| formula | symmetry | case | theory | remark | result |
|---|---|---|---|---|---|
| monoclinic HfO2 | P21/c | Si on Hf's site next to W on Hf's site, charge -1, spin 1/2, about C1 symmetry, nucleus: O with 1 W at 2.06 Å and 2 Hf at 2.09 to 2.14 Å, 2.06 Å from the atom with the most spin | DD-PBE0 on HSE06 geometries | may be spin-contaminated | isotropic ¹⁷O hyperfine coupling a 51.0 MHz; axial ¹⁷O hyperfine coupling b (A∥ = a + 2b) 6.52 MHz; quadrupole coupling eQVzz/h of ¹⁷O -2.17 MHz; net spin on the atom (in its Voronoi cell) 0.018 electrons |
| sapphire (alumina) | - | Zn replacing Al next to Zn replacing Al (Zn_Al–Zn_Al), charge +1, spin 3/2, about C1 symmetry, nucleus: O with 3 Al at 1.85 to 1.97 Å and 1 Zn at 2.07 Å, 2.69 Å from the atom with the most spin | r2SCAN on HSE06 geometries | the ground state is unsure; in a test radical the isotropic part was over 25% off the all-electron value | isotropic ¹⁷O hyperfine coupling a -10.8 MHz; axial ¹⁷O hyperfine coupling b (A∥ = a + 2b) -10.5 MHz |